Calculated properties

[r²SCAN] NbCo2IrH (space group P42/mmc): mass density = 12.47 g/cm3, cohesive energy per atom = 5.22 eV per atom, density of states at the Fermi energy = 0.25 per eV per atom
[HSE06] hexagonal LuGaS2 (space group P63/mmc): ΔHf = -1.45 eV per atom